DFT results

PNO in Cc / DFT (LDA) / calculated E_g (direct) 5.455 eV